Simulation summary

Cu(110) [Fm-3m]/Si3N4(10-10) [P31c] / r2SCAN+rVV10 (remark: this method failed a lab check: work of separation) / interface separation energy 2.14 J m-2
HfSiO4(100) [I4_1/amd]/CaF2(111) [Fm-3m] / r2SCAN+rVV10 / interface separation energy 1.04 J m-2 / shortest distance across the interface 2.05 Å / interface dipole 0.813 eV
Ag(110) [Fm-3m]/TlInSe2(100) [I4/mcm] interface, fit 4 / r2SCAN+rVV10 with HSE06 band edges (remark: this method failed a lab check: a barrier's change between two metals on one substrate) / Schottky barrier to the conduction band -0.0642 eV / Schottky barrier to the valence band 1.01 eV
vertical InSe/MoS2 heterostructure of monolayers / r2SCAN+rVV10 with HSE06 band edges (remark: this method failed a lab check: barrier for holes) / hole barrier from MoS2 into InSe 0.203 eV